Task: estimate the r²SCAN+rVV10 result for a surface Pt atom (bonded to 9 Pt, and to N of the adsorbate; 0.2 Å above the adsorbate-free surface's top heavy atom) beside reacted SiMe3(NHSiMe3) (split into C5H16NSi2 (on Pt) and CH3 (on Pt)) on adsorbate-free Pt(111) (areal coverage of 0.94 per square nanometer) (remark: other products may be lower).
Answer: lower end of the Pt–Pt bond-length range 2.79 Å, max. Pt-Pt bond distance 2.93 Å and Pt–N bond length to the adsorbate 2.18 Å